1. rhombohedral Lu6MoO12 in R-3: HSE06 hybrid DFT volume 12.9 Å³ per atom
2. HfS3TeV in P3m1, #156: r2SCAN+rVV10 density of states within about 0.2 eV of the Fermi level 0.398 states/eV per atom, spin polarisation near the Fermi level 76.19 %, largest spin moment on one atom 1.533 μB
3. WMn2Zn in P4/mmm: r2SCAN-L (remark: doubtful) formation energy 0.06 eV per atom
4. GeS2 in P2_1/c, #14: MVS calculated band gap 3.35 eV; vs experimental value: GeS2 (amorphous, glass): optical gap = 3.2 eV (approximate)
5. strontium scandium silver oxide (Sr2ScAgO6) in Fm-3m, #225: MACE-MPA-0 (machine-learned potential) bulk modulus 117 GPa
6. intermetallic InFeIr2 in Pm-3m, #221: DFT (PBEsol) density 15.45 g/cm³, mean distance to the nearest neighbour 2.614 Å, lattice constant a 6.202 Å
7. intermetallic HfPdFeGa in I-4m2, #119: PBEsol+DMFT largest lasting moment of a d shell in the paramagnet 0.978 μB, largest instantaneous moment of a d shell 1.891 μB, mass enhancement of the quasiparticles 2.439
8. BaOSe2Si in P2_12_12_1, #19: DFT (PBEsol) volume 24.4 Å³ per atom